Computed values

Crystal; Space group; Method; Lattice parameter a [Å]; c [Å]
SrMg2Ag2Sn2; R-3m; GGA-PBEsol; 4.684; 26.05